Computed values

ordered ZrS1.5Se0.5 (No. 31), ultrathin sheet, 4 layers
functional: HSE06+D3
remark: doubtful
conduction band minimum below the vacuum level: 5.29 eV

In4 La5 Sr1 (No. 123), (1 1 0) slab, 11.0 Å film
functional: DFT-r2SCAN
E_vac − EF: 2.99 eV

Co1 Si1 Zr1 (No. 62), (0 1 0) slab, 7.6 Å film
functional: DFT (LDA)
density of states N(E) averaged over approximately EF ± 0.2 eV: 0.897 states/eV per atom

I1 Sb1 Zn1 (No. 15)
functional: DFT (LDA)
calculated widest band gap in the vicinity of the Fermi level: 0.319 eV
calculated energy separation between the highest filled and lowest empty states: 0.319 eV

Al1 As2 Ba4 In1 Sn2 (No. 6)
functional: DFT-r2SCAN
crystal density: 4.789 g/cc
avg. NN distance rNN: 2.833 Å
cell length a: 8.150 Å
b-axis length: 4.705 Å
length of lattice vector c: 10.20 Å
lattice parameter β (conventional cell): 107.1 deg

Fe2 Ni4 Pt1 (No. 8), (0 1 0) slab, 5.1 Å film
functional: DFT-PBEsol
surface formation energy: 2.56 J m-2

δ-AuSn, zinc-for-gold substitution, 1 in 16
functional: DFT-PBEsol
density of states N(E) averaged over approximately EF ± 0.4 eV: 0.334 states/eV per atom

Zr3Nb2CN4 (Cm), neutral Zr vacancy (site 2 of 3), 30-atom cell
functional: DFT-r2SCAN
average outward relaxation of the first-neighbor shell around the defect: 0.079 Å
largest atomic shift in the host crystal: 0.216 Å

RhIn2 (P4/mmm), Ru substituting for Rh, 1 in 8
functional: r²SCAN+rVV10
density of states N(E) averaged over approximately EF ± 0.4 eV: 0.453 states/eV per atom

ordered W0.5Mo2.5Al (No. 115), neutral vacant molybdenum site (site 1 of 2), 32-atom cell
functional: MS0
density of states N(E) averaged over approximately EF ± 0.4 eV: 0.507 states/eV per atom

Al2 Ba1 S2 Se2 (No. 66), phosphorus-for-sulfur substitution, 1 in 8
functional: DD-r²SCANH
remark: doubtful
calculated widest band gap in the vicinity of the Fermi level: 2.292 eV

As3 Bi1 Mg4 Rb4 (No. 107)
functional: SCAN+rVV10
remark: doubtful
hole conductivity effective mass (directional harmonic mean): 0.569 m_0

Au (Fm-3m), Nb substituting for Au, 1 in 27
functional: rev-vdW-DF2
remark: doubtful: it includes the strain energy of another functional's geometry
substitutional energy: 0.39 eV

A15 Nb3Ge (No. 223), aluminum-for-niobium substitution, 1 in 24
functional: PET-OMAD-S (machine-learned potential)
substitutional energy: 0.18 eV

Ba2 F6 Mg1 (No. 164), neutral lithium interstitial, 27-atom cell, from the pure elements
functional: DFT (LDA)
remark: doubtful: it includes the strain energy of another functional's geometry
ΔEf: 1.26 eV

Hf1 Sn1 Zr1 (No. 129)
functional: PET-MAD-S 1.6 (machine-learned potential)
ΔHf: -0.48 eV/atom

Pd2 S2 Se1 Te1 (No. 1)
functional: rVV10
average volume per atom: 22.6 Å3/atom

Rh1 Ti1 Zn1 (No. 164), (11-20) slab, 4.3 Å film
functional: DFT-PBEsol
surface formation energy: 1.76 J m-2

PtPd3As (C2/m)
functional: PET-MAD-S 1.6 (machine-learned potential)
average volume per atom: 16.1 Å3/atom

Nb2Ni3 (C2/m)
functional: DFT-r2SCAN
density of states N(E) averaged over approximately EF ± 0.4 eV: 0.952 states/eV per atom

Ba3 Cl1 In1 S4 (No. 140), neutral vacant indium site, 36-atom cell
functional: DFT (LDA)
total magnetization of the cell: 1 μB
highest spin magnetic moment among all atomic sites: 0.401 μB

Hf3Zr3CN3 (Cm), Ta substituting for Hf (next to 3 N), 1 in 9
functional: r²SCAN+SOC
remark: doubtful: it includes the strain energy of another functional's geometry
substitutional energy: 0.66 eV

Au1 In1 Zr1 (No. 216), (1 1 0) slab, 6.8 Å film
functional: r²SCAN+SOC
calculated bandgap energy: 0.00 eV

Y2FePt3Ge4 (P-4m2), Pd substituting for Pt (4-fold site), 1 in 12
functional: vdW-DF-cx
density of states N(E) averaged over approximately EF ± 0.4 eV: 0.546 states/eV per atom